Simulation summary

formula & symmetry & theory & result \\
\hline
Ca$_{3}$Au$_{2}$In & P4/mmm, tetragonal & r2SCAN meta-GGA & imaginary part of the interband dielectric function at 3 eV 6.7; imaginary part of the interband dielectric function at 5 eV 4.5 \\
Th2CCl3 & C2/m & r2SCAN+rVV10 & ΔE$_{f}$ -1.88 eV atom⁻¹ \\
Sc$_{4}$SbSe$_{2}$S & P2/m, monoclinic & r2SCAN meta-GGA & Sc 3d PDOS at E$_{F}$ (states/eV/Sc atom) 0.87; Sb 5s PDOS at E$_{F}$ (states/eV/Sb atom) 0.005; Sb 5p PDOS at E$_{F}$ (states/eV/Sb atom) 0.097; Se 4p PDOS at E$_{F}$ (states/eV/Se atom) 0.061; S 3p PDOS at E$_{F}$ (states/eV/S atom) 0.034 \\
Fe2IrPt & I4/mmm & r2SCAN meta-GGA & imaginary part of the interband dielectric function at 0.5 eV 15; imaginary part of the interband dielectric function at 0.75 eV 17; imaginary part of the interband dielectric function at 1 eV 39; imaginary part of the interband dielectric function at 1.25 eV 43; imaginary part of the interband dielectric function at 1.5 eV 41; imaginary part of the interband dielectric function at 2 eV 50 \\
Ta3SiC2 & P63/mmc & r2SCAN meta-GGA & reflectivity at 450 nm 58 %; reflectivity at 550 nm 56 %; reflectivity at 633 nm 59 %; reflectivity at 650 nm 59 % \\
BaAsN & C2/m, monoclinic & r2SCAN+rVV10 & calculated bandgap energy 0.00 eV \\
Sr$_{3}$Mn$_{2}$IrO$_{9}$ & P$\bar{3}$m1, trigonal & r2SCAN+U & absolute local spin moment on Mn including SOC 3.29 Bohr magnetons; absolute local spin moment on Ir including SOC 0.87 Bohr magnetons; absolute local spin moment on O including SOC 0.11 Bohr magnetons; total spin magnetic moment with spin-orbit coupling 5.18 μB per formula unit \\
Li$_{4}$Y$_{3}$NpSe$_{8}$ & R$\bar{3}$m, rhombohedral & r2SCAN meta-GGA & mean Bader effective charge Q$_{B}$ of Li 0.91 e; mean Bader effective charge Q$_{B}$ of Y 1.96 e; mean Bader effective charge Q$_{B}$ of Np 1.78 e; mean Bader effective charge Q$_{B}$ of Se -1.41 e \\
ScPd$_{5}$ & P$\bar{6}$2m, hexagonal & r2SCAN meta-GGA & imaginary part of the interband dielectric function at 0.5 eV 42; imaginary part of the interband dielectric function at 0.75 eV 34; imaginary part of the interband dielectric function at 1 eV 27; imaginary part of the interband dielectric function at 1.25 eV 30; imaginary part of the interband dielectric function at 1.5 eV 27; imaginary part of the interband dielectric function at 2 eV 25 \\
orthorhombic CaSiN$_{2}$ & - & r2SCAN meta-GGA & effective mass of electrons 2.10 m0 \\
SrPtSb & P$\bar{6}$m2, hexagonal & r2SCAN+rVV10 & perceptual lightness L* 73; colour parameter a* 14; color parameter b* 10; C* 17 \\
HoB$_{12}$ & Fm$\bar{3}$m, cubic & r2SCAN meta-GGA & N(E$_{F}$) 0.073 per eV per atom \\
Mn2(OH)2BrCl & P3m1 & r2SCAN+U+rVV10 & m$_{e}$* (DOS) 0.38 m0; effective density of states for electrons at T = 300 K 5.8e+18 cm⁻³; energy distance to the next-lowest conduction band with the same spin orientation 1.05 eV; effective mass of holes 3.3 m0; hole density-of-states effective mass 6.0 m0; valence-band effective DOS at 300 K 3.7e+20 cm⁻³ \\
PbInVCl$_{6}$ & P312, trigonal & r2SCAN+U+rVV10 & absolute local spin moment on V including SOC 1.77 Bohr magnetons; total spin magnetic moment with spin-orbit coupling 2.00 μB per formula unit \\
BeAl$_{2}$S$_{4}$ & I$\bar{4}$2m, tetragonal & r2SCAN meta-GGA & in-plane (ab) hole effective mass 2.1 m0; hole effective mass along the c axis 2.5 m0 \\
PbIn$_{2}$Cl$_{4}$ & Pbam, orthorhombic & r2SCAN+rVV10 & hole effective mass along [100] 0.40 m0; hole effective mass along the c axis 0.41 m0; effective mass of holes in the b direction 0.92 m0 \\